Calculations on orthorhombic Co2Ge3Si [Aem2] with DFT-PBEsol yield a heat of formation of -0.30 eV atom⁻¹.